Compound	Space group	System	Method	Remark	Result
MgZnO2	Cmmm	+1.6% biaxial strain in the (001) plane	PET-OMAD-S (machine-learned potential)	-	elastic strain energy 2.535 meV atom⁻¹; average of the two in-plane principal stresses (tension taken as positive) 2.114 GPa
BaSrTi2O6 (BST 50/50)	R3m	+1.5% biaxial strain in the (0001) plane	PET-OMAD-S (machine-learned potential)	-	elastic strain energy 5.401 meV atom⁻¹; average of the two in-plane principal stresses (tension taken as positive) 4.579 GPa
HfZrO4 (hafnium zirconate)	P21/m	+2.4% biaxial strain in the (010) plane, other dimensions held	DFT-PBE	doubtful	elastic strain energy 12.96 meV atom⁻¹
In2GaAlSb4	Pmm2	-2% uniaxial strain along [010]	MACE-MPA-0 (machine-learned potential)	-	elastic strain energy 2.387 meV atom⁻¹; applied uniaxial stress (σ > 0 for tension) -1.171 GPa